CaGeO3 perovskite (Pnma) by DFT (PBE) -> total magnetic moment per atom 0.00 μ_B/atom